Simulation summary

| Crystal | System | Theory | Remark | NQCC C_Q for ¹⁷O [MHz] |
|---|---|---|---|---|
| low-density a-InGaZnO₄ (ρ = 5.53 g/cm³) | O atom (bonded to 2 Ga and 1 Zn at 1.79 to 2.07 Å), undefected host, quenched structure no. 5 | r²SCAN with semicore states | such values missed their lab check; a learned potential made the glass | 5.27 |